First-principles data

Task: estimate the HSEsol result for a (111) film of Ir6Al2B (about 9 Å thick (on the ordered crystal's own axes), with In for the outermost Al).
Answer: DOS within ~0.2 eV of E_F 0.591 states/eV per atom

Task: estimate the GGA-PBEsol result for the neutral point defect v_Mg (next to 1 Bi, 10 Mg and 1 Nb) in Mg14NbBi (P-6m2) (periodic cell with 48 atoms).
Answer: DOS within ~0.4 eV of E_F 0.500 states/eV per atom

Q: What does r²SCAN give for the (101) surface of Hf2WSi2 (P4/mbm) (13.0 Å thick)?
A: The work function Φ is 3.81 eV.

Q: What does HSE03 give for the (100) surface of InAl2As2Sb (I-4m2) (6.3 Å film)?
A: The calculated lowest direct band-gap energy E_dir is 0.871 eV.